DFT results

Task: estimate the GGA-PBE result for a (010)-oriented surface of ordered Ta0.5Nb0.5As0.5P0.5 [Imm2] (5.1 Å slab).
Answer: density of states within about 0.2 eV of the Fermi level 0.898 states/eV per atom

Q: What does GGA-PBEsol give for a (10-10)-oriented surface of C2NbTi [R-3m] (5.4 Å slab)?
A: The density of states within about 0.2 eV of the Fermi level is 0.632 states/eV per atom.

Task: estimate the r²SCAN result for WC-type NbN [P-6m2].
Answer: density of states within about 0.2 eV of the Fermi level 0.091 states/eV per atom

Task: estimate the SCAN result for a (11-20)-oriented surface of IrMo [P-6m2] (8.3 Å slab).
Answer: density of states within about 0.2 eV of the Fermi level 1.011 states/eV per atom

Q: What does DFT-LDA give for the (100) surface of FeNiB2 [Pmn21] (4.6 Å film) (remark: doubtful)?
A: The density of states within about 0.2 eV of the Fermi level is 0.545 states/eV per atom.

Task: estimate the DFT-LDA result for a sheet of Fe2SSe [P4mm] (1 layer).
Answer: density of states within about 0.2 eV of the Fermi level 0.613 states/eV per atom

Q: What does r²SCAN give for a (110)-oriented surface of rock salt SSc [Fm-3m] (5.5 Å slab)?
A: The density of states within about 0.2 eV of the Fermi level is 0.616 states/eV per atom.

Q: What does GGA-PBE give for the (10-10) surface of CaNi2Si [P63/mmc] (3.4 Å film) (remark: doubtful: the k-mesh, or the interpolation on it, may be too coarse)?
A: The density of states within about 0.2 eV of the Fermi level is 0.769 states/eV per atom.

Task: estimate the GGA-PBEsol result for a (010)-oriented surface of Nb2W3 [Fmmm] (9.0 Å slab).
Answer: density of states within about 0.2 eV of the Fermi level 0.765 states/eV per atom

Q: What does GGA-PBEsol give for ordered W0.5Mo1.5N [Imm2]?
A: The density of states within about 0.2 eV of the Fermi level is 0.542 states/eV per atom.

Q: What does PBE+D3(BJ) give for a 2D form of MoNbSe4 [Pmma] (1L)?
A: The density of states within about 0.2 eV of the Fermi level is 0.677 states/eV per atom.

Q: What does GGA-PBEsol give for a (110)-oriented surface of As4Ta5 [I4/m] (6.9 Å slab)?
A: The density of states within about 0.2 eV of the Fermi level is 0.469 states/eV per atom.